DFT results

compound & space group & system & theory & remark & electron affinity χ [eV] & observed \\
\hline
rhombohedral LiSnS₂ (10-10) & R-3m & 4.3 Å film & DFT (r2SCAN) & doubtful: a label or description may not fit the structure that was computed & 4.56 & - \\
orthorhombic GdLuO₃ (001) & Pnma & 11.2 Å film & hybrid DFT (HSE06) & - & 1.84 & - \\
orthorhombic platinum(IV) sulfide (PtS₂) & Pbca & sheet, 2 layers & DFT (LDA) & - & 4.28 & - \\
α-vanadia (100) & Pmmn & 5.3 Å film & r2SCAN+D3(BJ) & - & 5.84 & V2O5 (Pmmn): electron affinity = 6.46 eV \\
rhombohedral silver aluminum disulfide (AgAlS₂) & R-3m & (10-10)-oriented surface, 10.1 Å film & r2SCAN+D3(BJ) & - & 5.53 & - \\
trigonal Cs₂ThI₆ (10-10) & P-3m1 & 14.5 Å film & HISS+SOC & - & 2.14 & - \\
monoclinic PbCd₃S₄ (010) & Cm & 6.3 Å film & HISS+SOC & - & 3.31 & - \\
trigonal CdGa₂HfO₆ (10-10) & P-3m1 & 5.9 Å film & DFT-PBEsol & - & 4.27 & - \\
monoclinic Ba₂MgB₂S₆ (100) & C2/m & 14.9 Å film & rSCAN & - & 2.52 & - \\
In₂S₂Se & - & sheet & DFT-PBEsol & - & 5.87 & - \\
cubic Rb₃CrH₆ (110) & Fm-3m & 9.3 Å film & HISS & - & 1.61 & - \\
tetragonal ordered CuIn₀.₅Al₀.₅Te₂ (100) & I-4 & 9.1 Å film & DFT (r2SCAN) & - & 3.83 & - \\
orthorhombic sodium aurate (NaAuO₂) & Cmcm & (100)-oriented surface, 5.4 Å film & DFT-PBEsol & - & 4.01 & - \\
SnGeO4 & Pmmm & (001) surface, 9.8 Å film & DFT (LDA) & - & 6.01 & - \\
rhombohedral Cs₂Rb₂HgBi₂ (11-20) & R-3m & 6.4 Å film & DFT-PBEsol & - & 1.64 & - \\
orthorhombic CdHg₂STe₂ (100) & Imm2 & 11.2 Å film & HISS+SOC & - & 4.33 & - \\
BeZnS2 & Cm & (11-20) surface, 3.6 Å film & hybrid DFT (HSE06) & - & 2.38 & - \\
Ba3SiI2 & Fddd & (010) surface, 10.4 Å film & SOGGA & - & 2.26 & - \\
rhombohedral RbNaTlBi (11-20) & R3m & 5.3 Å film & TM & - & 1.77 & - \\
rhombohedral YInSe₂ (11-20) & R3m & 8.1 Å film & DFT (r2SCAN) & - & 2.88 & - \\
RbLiPbCl6 & P312 & (11-20) surface, 13.2 Å film & DFT (r2SCAN) & - & 6.39 & - \\
triclinic K₂MnHgCl₆ (110) & P-1 & 14.4 Å film & r2SCAN+rVV10 & not the ground state & 4.05 & - \\
trigonal BiSF & P3m1 & sheet, 1 layer & r2SCAN+rVV10 & doubtful & 5.00 & - \\
rhombohedral Ca₂SCl₂ & R-3m & sheet, 3 layers & rev-vdW-DF2 & - & 3.60 & - \\
monoclinic Ga₂SeTe₂ (010) & Cc & 10.5 Å film & DFT (r2SCAN) & - & 4.30 & - \\
hexagonal MoSeTe & P6₃mc & sheet, 2 layers & DFT (r2SCAN) & doubtful & 4.96 & - \\
orthorhombic CoAsO₄ (110) & Imma & 8.0 Å film & HSE12 & - & 4.09 & - \\
SnZnSSe & R3m & sheet, 1 layer & DFT (LDA) & doubtful & 4.21 & - \\
tetragonal cadmium(II) fluoride (CdF₂) & P4₂/mnm & (110)-oriented surface, 7.2 Å film & DFT (r2SCAN) & - & 5.20 & CdF2 (fluorite, Fm-3m): electron affinity = 4 eV (single crystal, photoemission yield) \\
trigonal InAl₂P₂Sb (11-20) & P3m1 & 6.1 Å film & r2SCAN+SOC & - & 4.76 & - \\
rhombohedral ordered ZnS₀.₂₅Se₀.₅Te₀.₂₅ (11-20) & R3m & 6.0 Å film & DFT (r2SCAN) & - & 3.47 & - \\
orthorhombic Ba₄P₂O (110) & Cmce & 13.0 Å film & hybrid DFT (HSE06) & - & 1.24 & - \\